First-principles data

Crystal; Symmetry; Case; Functional; Result; expt.
Sc3Al2N5; C2/m; -; DFT-PBEsol; formation energy -1.7 eV atom⁻¹; -
Bi2Sb2SSe5; Pm, #6; -; r2SCAN+D4; calculated bandgap energy 0.3 eV; -
θ-Al2O3; C2/m; (100) surface, 5.8 Å film; HSEsol; calculated bandgap energy 5.9 eV; bulk Al2O3 (θ, C2/m): band gap = 7.4 eV
WMo2(001) slab; Fmmm, #69; film thickness 6.7 Å; DFT-PBEsol; workfunction 4.7 eV; -